Task: estimate the GGA-PBEsol result for a substitutional Al impurity at the Si site (AlSi) (site 2 of 3) in ordered Ge$_{1.5}$Si$_{1.5}$N$_{4}$ in No. 6 (1 in 6) (remark: doubtful: the moment doesn't fit the electron count, so bands are partly filled on this k-mesh).
Answer: net μ$_{spin}$ per cell 0.686 Bohr magnetons and largest single-site spin moment (m$_{max}$) 0.130 Bohr magnetons

Q: What does GGA-PBEsol give for a neutral As antisite on the Fe site (AsFe) in FeAs$_{2}$ in No. 58 (24-atom cell) (remark: doubtful: the moment doesn't fit the electron count, so bands are partly filled on this k-mesh)?
A: The net μ$_{spin}$ per cell is 0.825 Bohr magnetons and the largest single-site spin moment (m$_{max}$) is 0.569 Bohr magnetons.

Task: estimate the r²SCAN result for a substitutional N impurity at the O site (N$_\text{O}$) in zircon-type VLaO$_{4}$ (12.5% N).
Answer: net μ$_{spin}$ per cell 1 Bohr magnetons

Q: What does PBEsol+D3 give for a neutral Ga-on-P antisite (site 3 of 4) in InGa3Al2P6 in R3 (24-atom cell) (remark: doubtful)?
A: The net μ$_{spin}$ per cell is 0.000 Bohr magnetons.